4H-silicon carbide (#186), complex of a S atom occupying a C lattice site and a S atom occupying a C lattice site (S_C–S_C), 4H, charge state +1, S = 1/2, hexagonal and quasi-cubic C sites, approximately Cs symmetry / PBEsol on HSE06 geometries / summed spin population Σρ(C) 0.31 electrons / summed spin population Σρ(S) 0.02 electrons / summed spin population Σρ(Si) 0.67 electrons